- initially bare MgO(100), then modified (O replaced by 2 Cl: 0.7 per nm²), recoil ejection of Mg from the surface, kick along the outward normal to the Mg atom, which has 4 Mg-O and 1 Mg-Cl bonds to the surface and lies 2.45 Å below the highest atom, 1.41 nm² cell at 0 K: DFT-r2SCAN mean magnesium-oxygen bond length to the surface before the kick 2.06 Å, Mg–Cl internuclear separation for the bond holding it to the surface before the recoil is applied 2.55 Å, QTAIM charge of the kicked Mg atom prior to the kick 1.67 e, mean Bader charge ⟨q_Cl⟩ of its bonding partners before the recoil -0.89 e, mean Bader charge ⟨q_O⟩ of its bonding partners before the recoil -1.67 e